First-principles data

r2SCAN on r2SCAN+rVV10 geometries gives a Xe atom (no bond to the surface) of reacted XeF2 (split into Xe (with no bond to the surface) and 2 × F (on Si)) on clean Si(100)-p(2×2) surface with asymmetric dimers (adsorbed at an areal density of 0.85/nm²) (remark: other products may be lower) a Bader charge on Xe in the ground state of 0.04 e, a Xe Bader charge (core-hole state, incl. hole charge) of 0.92 e and an extra electrons in the adsorbate's Bader volumes with the core hole relative to the ground state (overestimate of charge transfer) of 0.12.
r2SCAN+rVV10 gives one Xe atom in porous organosilicate glass (SiCOH) with two methyl groups to three Si (modelled as Si27C18O45H54) (at one cell's lowest site, centred 2.48 Å from the nearest atom of the undisturbed glass, closest contact Xe to H 3.18 Å, at rest) (remark: the glass is a bond-switching model) a Bader charge on Xe of 0.02 e, a largest shift in position of a host atom of 0.85 angstrom and a glass deformation energy E<sub>def</sub> of 0.03 eV.
r2SCAN+rVV10 gives one Xe atom in methyl-terminated OSG (SiCOH) with Me/Si ≈ 0.33 (Si<sub>30</sub>C<sub>10</sub>O<sub>55</sub>H<sub>30</sub> cell) (at rest in the lowest-energy site of one cell, centered 2.61 Å from the nearest atom of the pristine glass, shortest contact Xe–H 2.98 Å) (remark: the glass is a bond-switching model) a Bader charge on Xe of 0.03 e, a largest shift in position of a host atom of 0.45 angstrom and a glass deformation energy E<sub>def</sub> of 0.04 eV.
r2SCAN on r2SCAN+rVV10 geometries gives a Xe atom (bonded to Hf of the surface) of reacted XeF2 (split into Xe (on Hf) and 2 × F (on Hf)) on pristine (-111) facet of m-HfO<sub>2</sub> (adsorbed at an areal density of 0.76/nm²) (remark: other products may be lower) a Bader charge on Xe in the ground state of 0.06 e, a Xe Bader charge (core-hole state, incl. hole charge) of 0.95 e and an extra electrons in the adsorbate's Bader volumes with the core hole relative to the ground state (overestimate of charge transfer) of 0.12.
r2SCAN+rVV10 gives one Xe atom in amorphous SiOCN with 11% H (modelled as Si40O40N18C10H14) (at one cell's lowest site, centred 2.82 Å from the nearest atom of the undisturbed glass, closest contact Xe to H 2.84 Å, at rest) (remark: the glass is a bond-switching model) a Bader charge on Xe of 0.04 e, a largest shift in position of a host atom of 0.10 angstrom and a glass deformation energy E<sub>def</sub> of 0.03 eV.
r2SCAN on r2SCAN+rVV10 geometries gives a Xe atom (in FXe; bonded to F, and to C of the surface) of reacted XeF2 (split into CH3FXe (with CH3 from the slab, with no bond to the surface) and F (on Si)) on α-cristobalite SiO<sub>2</sub>(101) slab with 4.9 Si-bound CH<sub>3</sub> per nm² of surface (adsorbed at an areal density of 0.61/nm²) (remark: other products may be lower) a Bader charge on Xe in the ground state of 0.70 e, a Xe Bader charge (core-hole state, incl. hole charge) of 1.20 e and an extra electrons in the adsorbate's Bader volumes with the core hole relative to the ground state (overestimate of charge transfer) of 0.37.
r2SCAN+rVV10 predicts that one Xe atom in carbon-bridged OSG (SiCOH) with bridging CH<sub>2</sub>:O = 1:3 (model Si<sub>32</sub>C<sub>16</sub>O<sub>48</sub>H<sub>32</sub>) (transition-state geometry, one cell's bottleneck, ring composition 12 Si, 3 C, 9 O, center 1.57 Å from the nearest unperturbed host atom, shortest guest–host distance 2.62 Å (Xe–H)) (remark: the glass is a bond-switching model) has a Bader charge on Xe of 0.04 e, a largest shift in position of a host atom of 1.17 angstrom and a glass deformation energy E<sub>def</sub> of 0.52 eV.
r2SCAN+rVV10 gives one Xe atom in hydrogenated amorphous silicon carbonitride (SiCN:H) with 21% H (modelled as Si46N32C26H28) (at one cell's bottleneck, in a ring of 11 Si, 5 C and 6 N atoms, centred 1.83 Å from the nearest atom of the undisturbed glass, closest contact Xe to H 2.49 Å, at the transition state) (remark: the glass is a bond-switching model) a Bader charge on Xe of 0.03 e, a largest shift in position of a host atom of 1.61 angstrom and a glass deformation energy E<sub>def</sub> of 1.05 eV.
r2SCAN on r2SCAN+rVV10 geometries predicts that a Xe atom (bonded to Ru of the surface) of reacted XeF2 (split into Xe (on Ru), F (on Al) and F (on Al and Ru)) on bare, unpassivated (110) RuAl (adsorbed at an areal density of 1.00/nm²) (remark: other products may be lower) has a Bader charge on Xe in the ground state of 0.07 e, a Xe Bader charge (core-hole state, incl. hole charge) of 0.77 e and an extra electrons in the adsorbate's Bader volumes with the core hole relative to the ground state (overestimate of charge transfer) of 0.35.
r2SCAN on r2SCAN+rVV10 geometries predicts that a Xe atom (no bond to the surface) of reacted XeF2 (split into Xe (with no bond to the surface) and 2 × F (on Ge)) on bare Ge(100), with buckled dimers (p(2×2)) (coverage 0.78 per nm²) (remark: other products may be lower) has a Bader charge on Xe in the ground state of 0.06 e, a Xe Bader charge (core-hole state, incl. hole charge) of 0.92 e and an extra electrons in the adsorbate's Bader volumes with the core hole relative to the ground state (overestimate of charge transfer) of 0.15.
r2SCAN on r2SCAN+rVV10 geometries gives a Xe atom (no bond to the surface) of reacted XeF2 (split into Xe (with no bond to the surface) and 2 × F (on Mo)) on Mo(110) surface with a 1/2 ML (2×1) oxygen overlayer in threefold sites (adsorbed at an areal density of 0.89/nm²) (remark: other products may be lower) a Bader charge on Xe in the ground state of 0.03 e, a Xe Bader charge (core-hole state, incl. hole charge) of 0.91 e and an extra electrons in the adsorbate's Bader volumes with the core hole relative to the ground state (overestimate of charge transfer) of 0.20.
r2SCAN+rVV10 predicts that one Xe atom in hydrogenated amorphous silicon carbide (a-SiC:H, 42 at.% H, Si<sub>40</sub>C<sub>44</sub>H<sub>60</sub> cell) (at rest in the lowest-energy site of one cell, centered 2.51 Å from the nearest atom of the pristine glass, shortest contact Xe–H 2.63 Å) (remark: the glass is a bond-switching model) has a Bader charge on Xe of 0.03 e, a largest shift in position of a host atom of 0.33 angstrom and a glass deformation energy E<sub>def</sub> of 0.11 eV.